Simulation summary

## a 3-atom Cu cluster on α-cristobalite SiO2(101) with 4.9 single silanols per nm², lowest heaped or upright form
r²SCAN+rVV10 results
remark: may include a change of the surface itself
d_min(Cu-Cu) in the cluster: 2.23 Å
shortest interatomic distance to O in the surface: 1.98 Å
net Bader charge of the cluster: 0.08 e
Hirshfeld net spin population N↑ − N↓ of the cluster: 0.7 μB
cluster–substrate binding energy excluding the relaxation of the detached cluster (positive = bound): 1.55 eV

## Cu5 cluster adsorbed on clean alpha-MoO3(010), lowest in energy among the heaped or upright isomers
r²SCAN+rVV10 results
remark: an atom lies within the surface
d_min(Cu-Cu) in the cluster: 2.33 Å
shortest interatomic distance to O in the surface: 1.83 Å
net Bader charge of the cluster: 2.32 e
Hirshfeld net spin population N↑ − N↓ of the cluster: 0.0 μB
cluster–substrate binding energy excluding the relaxation of the detached cluster (positive = bound): 6.28 eV

## 2-atom Cu cluster on bare hexagonal La2O3(0001), lowest in energy among the heaped or upright isomers
r²SCAN+rVV10 results
d_min(Cu-Cu) in the cluster: 2.20 Å
shortest interatomic distance to O in the surface: 1.85 Å
net Bader charge of the cluster: -0.06 e
Hirshfeld net spin population N↑ − N↓ of the cluster: 0.0 μB
cluster–substrate binding energy excluding the relaxation of the detached cluster (positive = bound): 1.91 eV

## a 5-atom Cu cluster on bare monoclinic ZrO2(-111), lowest flat-lying form
r²SCAN+rVV10 results
d_min(Cu-Cu) in the cluster: 2.28 Å
shortest interatomic distance to O in the surface: 1.90 Å
net Bader charge of the cluster: 0.24 e
Hirshfeld net spin population N↑ − N↓ of the cluster: 0.6 μB
cluster–substrate binding energy excluding the relaxation of the detached cluster (positive = bound): 4.84 eV

## a 5-atom Cu cluster on Si(100)-(2×1), with one Cl on each dimer atom, lowest flat-lying form
r²SCAN+rVV10 results
remark: an atom lies within the surface
d_min(Cu-Cu) in the cluster: 2.36 Å
shortest interatomic distance to Cl in the surface: 2.30 Å
net Bader charge of the cluster: 0.54 e
Hirshfeld net spin population N↑ − N↓ of the cluster: 0.2 μB
cluster–substrate binding energy excluding the relaxation of the detached cluster (positive = bound): 5.75 eV

## supported Cu_5 on the bare CoSi2(111) surface terminated by the Si-Co-Si trilayer, most stable isomer lying flat on the surface
r²SCAN+rVV10 results
d_min(Cu-Cu) in the cluster: 2.48 Å
shortest interatomic distance to Si in the surface: 2.34 Å
net Bader charge of the cluster: 0.05 e
Hirshfeld net spin population N↑ − N↓ of the cluster: 0.0 μB
cluster–substrate binding energy excluding the relaxation of the detached cluster (positive = bound): 15.40 eV

## a 2-atom Cu cluster on β-Si3N4(10-10) with 4.5 NH2 and 4.5 NH per nm², lowest heaped or upright form
r²SCAN+rVV10 results
remark: may include a change of the surface itself; an atom lies within the surface
d_min(Cu-Cu) in the cluster: 2.23 Å
shortest interatomic distance to N in the surface: 2.06 Å
net Bader charge of the cluster: -0.09 e
Hirshfeld net spin population N↑ − N↓ of the cluster: 0.0 μB
cluster–substrate binding energy excluding the relaxation of the detached cluster (positive = bound): 2.01 eV

## a 3-atom Cu cluster on Cu(111), lowest heaped or upright form
r²SCAN+rVV10 results
d_min(Cu-Cu) in the cluster: 2.31 Å
shortest interatomic distance to Cu in the surface: 2.39 Å
net Bader charge of the cluster: 0.07 e
Hirshfeld net spin population N↑ − N↓ of the cluster: 0.0 μB
cluster–substrate binding energy excluding the relaxation of the detached cluster (positive = bound): 5.12 eV

## 3-atom copper cluster supported on fluorinated α-Al2O3(0001) at a bridging fluorine coverage of 15.3 nm⁻², most stable isomer lying flat on the surface
r²SCAN+rVV10 results
d_min(Cu-Cu) in the cluster: 2.23 Å
shortest interatomic distance to F in the surface: 2.72 Å
net Bader charge of the cluster: 0.08 e
Hirshfeld net spin population N↑ − N↓ of the cluster: 0.9 μB
cluster–substrate binding energy excluding the relaxation of the detached cluster (positive = bound): 0.33 eV

## a 3-atom Cu cluster on bare Si0.5Ge0.5(100), with buckled dimers (p(2×2)), lowest heaped or upright form
r²SCAN+rVV10 results
remark: may include a change of the surface itself; an atom lies within the surface
d_min(Cu-Cu) in the cluster: 2.43 Å
shortest interatomic distance to Si in the surface: 2.26 Å
net Bader charge of the cluster: 0.05 e
Hirshfeld net spin population N↑ − N↓ of the cluster: 0.0 μB
cluster–substrate binding energy excluding the relaxation of the detached cluster (positive = bound): 6.99 eV

## a 6-atom Cu cluster on Ge(100)-(2×1), with one H on each dimer atom, lowest heaped or upright form
r²SCAN+rVV10 results
d_min(Cu-Cu) in the cluster: 2.31 Å
shortest interatomic distance to H in the surface: 1.61 Å
net Bader charge of the cluster: 0.33 e
Hirshfeld net spin population N↑ − N↓ of the cluster: 0.0 μB
cluster–substrate binding energy excluding the relaxation of the detached cluster (positive = bound): 5.18 eV

## monolayer WSe2 with an adsorbed Cu_3 cluster, lowest in energy among the heaped or upright isomers
r²SCAN+rVV10 results
remark: the program warned about an electronic state
d_min(Cu-Cu) in the cluster: 2.28 Å
shortest interatomic distance to Se in the surface: 2.39 Å
net Bader charge of the cluster: 0.39 e
Hirshfeld net spin population N↑ − N↓ of the cluster: 0.3 μB
cluster–substrate binding energy excluding the relaxation of the detached cluster (positive = bound): 2.17 eV

## a 5-atom Cu cluster on TiN(111), with a full layer of O in the places of the next N, and H on one O in three, lowest flat-lying form
r²SCAN+rVV10 results
remark: an idealized termination; the flat form isn't level
d_min(Cu-Cu) in the cluster: 2.27 Å
shortest interatomic distance to O in the surface: 1.91 Å
net Bader charge of the cluster: 0.83 e
Hirshfeld net spin population N↑ − N↓ of the cluster: 0.0 μB
cluster–substrate binding energy excluding the relaxation of the detached cluster (positive = bound): 3.54 eV

## Cu_5 cluster on the clean RuAl(110) surface, most stable isomer lying flat on the surface
DFT-PBEsol results
d_min(Cu-Cu) in the cluster: 2.45 Å
shortest interatomic distance to Al in the surface: 2.36 Å
net Bader charge of the cluster: -0.90 e
Hirshfeld net spin population N↑ − N↓ of the cluster: 0.0 μB
cluster–substrate binding energy excluding the relaxation of the detached cluster (positive = bound): 10.27 eV

## Cu_5/θ-TaN(0001)-Ta (clean surface, Ta-terminated), most stable isomer lying flat on the surface
DFT-PBEsol results
d_min(Cu-Cu) in the cluster: 2.56 Å
shortest interatomic distance to Ta in the surface: 2.45 Å
net Bader charge of the cluster: -1.85 e
Hirshfeld net spin population N↑ − N↓ of the cluster: 0.0 μB
cluster–substrate binding energy excluding the relaxation of the detached cluster (positive = bound): 13.38 eV

## Cu_4 cluster on the clean InP(110) surface, most stable isomer lying flat on the surface
r²SCAN+rVV10 results
d_min(Cu-Cu) in the cluster: 2.28 Å
shortest interatomic distance to P in the surface: 2.19 Å
net Bader charge of the cluster: 0.22 e
Hirshfeld net spin population N↑ − N↓ of the cluster: 0.0 μB
cluster–substrate binding energy excluding the relaxation of the detached cluster (positive = bound): 6.86 eV

## Cu2/Ti(0001), most stable isomer lying flat on the surface
DFT-PBEsol results
remark: the program warned about an electronic state; the slab's magnetism may be an artefact
d_min(Cu-Cu) in the cluster: 2.53 Å
shortest interatomic distance to Ti in the surface: 2.40 Å
Hirshfeld net spin population N↑ − N↓ of the cluster: 0.0 μB
cluster–substrate binding energy excluding the relaxation of the detached cluster (positive = bound): 5.90 eV

## Cu_4 cluster on the clean AlN(10-10) surface, most stable isomer lying flat on the surface
r²SCAN+rVV10 results
remark: the flat form isn't level
d_min(Cu-Cu) in the cluster: 2.26 Å
shortest interatomic distance to N in the surface: 1.92 Å
net Bader charge of the cluster: -0.34 e
Hirshfeld net spin population N↑ − N↓ of the cluster: 0.0 μB
cluster–substrate binding energy excluding the relaxation of the detached cluster (positive = bound): 6.30 eV